Simulation summary

Formula	System	Theory	Remark	Result
bare W(110)	C atom (in C8H24N4Ta; bonded to 3 H and N; C-N 1.47 Å; one of 6 alike) of reacted Ta(NMe2)5 (split into C8H24N4Ta (on W) and C2H6N (on W)), coverage 0.88 per nm²	RPBE ΔSCF on r²SCAN+rVV10 geometries	not checked against measurements; other products may be lower	ΔBE(C 1s) vs. C bonded to 3 H and N in Ta(NMe2)5(g), after adding the work function Φ of the adsorbate-free surface -0.51 eV
α-cristobalite SiO2(101) surface with 4.9 single silanol groups per nm²	C atom (in C8H8O2Ru; bonded to O and Ru; one of 2 alike) of the adsorbed product of the step Ru(chd)(CO)3 → Ru(chd)(CO)2* + CO (chd = 1,3-cyclohexadiene), 0.61 nm⁻² coverage	r²SCAN ΔSCF on r²SCAN+rVV10 geometries	not checked against measurements; the product may have lower forms	core-level C 1s binding-energy shift (relative to C bonded to O and Ru in gaseous Ru(chd)(CO)3) -1.00 eV; initial-state part of the C 1s shift (relative to C bonded to O and Ru in gaseous Ru(chd)(CO)3) -0.23 eV; final-state (screening) part of the C 1s shift (relative to C bonded to O and Ru in gaseous Ru(chd)(CO)3) -0.77 eV
Ru(0001) with a quarter monolayer of atomic oxygen adsorbed at hcp hollows in a (2×2) arrangement	C atom (bonded to O and Ru, and to 3 Ru of the surface; one of 3 alike) of intact adsorbed tricarbonyl(1,3-cyclohexadiene)ruthenium, 0.99 nm⁻² coverage	PBEsol ΔSCF on r²SCAN+rVV10 geometries	not checked against measurements	core-level C 1s binding-energy shift (relative to C bonded to O and Ru in gaseous Ru(chd)(CO)3, after adding the adsorbate-free surface's work function) -2.05 eV
clean (100) surface of TiN	C atom (bonded to 2 H, C and Ru; one of 2 alike) of intact adsorbed tricarbonyl(2,3-dimethylbutadiene)ruthenium, 0.86 nm⁻² coverage	RPBE ΔSCF on r²SCAN+rVV10 geometries	not checked against measurements; the hole is probably overscreened in this small cell; a charge-transfer final state, so the main line may lie higher	core-level C 1s binding-energy shift (relative to C bonded to 2 H, C and Ru in gaseous Ru(dmbd)(CO)3, after adding the adsorbate-free surface's work function) -2.76 eV
bare Ir(111) slab	C atom (in C2H6In; bonded to 3 H and In; one of 2 alike) of the adsorbed product of the step InMe3 → InMe2* + Me*, 0.98 nm⁻² coverage	r²SCAN ΔSCF on r²SCAN+rVV10 geometries	not checked against measurements; the product may have lower forms	C 1s binding energy shift with respect to C bound to 3 H and one In in gaseous trimethylindium after addition of the adsorbate-free substrate's work function -1.20 eV; initial-state part of the C 1s shift (relative to C bonded to 3 H and In in gaseous InMe3, after adding the adsorbate-free surface's work function) 1.13 eV; final-state (screening) part of the C 1s shift (relative to C bonded to 3 H and In in gaseous InMe3, after adding the adsorbate-free surface's work function) -2.33 eV
unpassivated silicon (100) in the p(2×2) tilted-dimer structure	C atom (bonded to 3 H and C) of intact adsorbed EtSH, 0.85 nm⁻² coverage	PBEsol ΔSCF on r²SCAN+rVV10 geometries	not checked against measurements; at best metastable, as a reacted form is lower	C 1s core-level shift vs. C bonded to 3 H and C in gaseous EtSH -0.51 eV
clean (110) surface of RuAl	C atom (bonded to 3 H and Al, and to Ru of the surface; one of 2 alike) of intact adsorbed AlMe3, 1.00 nm⁻² coverage	PBEsol ΔSCF on r²SCAN+rVV10 geometries	not checked against measurements	C 1s binding energy plus the adsorbate-free surface's work function, minus the 1s binding energy of C bonded to 3 H and Al in gaseous AlMe3 -0.86 eV
hydroxylated monoclinic HfO2 (-111) facet with 2.3 terminal OH and 2.3 μ-OH groups per nm²	C atom (bonded to 3 H and N; one of 3 alike) of intact adsorbed Hf(NEtMe)4, 0.76 nm⁻² coverage	HSE06 ΔSCF on r²SCAN+rVV10 geometries	not checked against measurements	C 1s core-level shift relative to C bonded to 3 H and one N in gas-phase Hf(NEtMe)4 -0.52 eV
amorphous Al2O3 with 7.2 OH per nm²	C atom (in a molecule with no bond to the surface; bonded to 2 O and C) of intact adsorbed CF3COOH, coverage 0.90 per nm²	PBEsol ΔSCF on r²SCAN+rVV10 geometries	not checked against measurements; one small patch, and a learned potential made the glass; the surface is metastable, as it has a lower form; at best metastable, as a reacted form is lower; less sure, as electrons probably drifted into a level that the hole pulls down	C 1s core-level shift with respect to C bound to 2 O and another C in gaseous CF3COOH -1.84 eV
(110) surface of molybdenum with a 2×1 superstructure of oxygen in threefold hollows at half-monolayer coverage	C atom (bonded to 3 H and N; one of 8 alike) of intact adsorbed Zr(NMe2)4, 0.89 nm⁻² coverage	PBEsol ΔSCF on r²SCAN+rVV10 geometries	not checked against measurements; partly dissociated, with a bond stretched by over 18%	shift in carbon 1s binding energy from that of carbon bonded to 3 H and N in gaseous tetrakis(dimethylamino)zirconium, after addition of the adsorbate-free surface's work function -0.59 eV
surface-hydroxylated m-ZrO2(-111) (4.5 OH_br/nm²)	C atom (bonded to H, N and C; one of 2 alike) of intact adsorbed pyridine, 0.75 nm⁻² coverage	PBEsol ΔSCF on r²SCAN+rVV10 geometries	not checked against measurements	core-level C 1s binding-energy shift (relative to C bonded to H, N and C in gaseous pyridine) -0.69 eV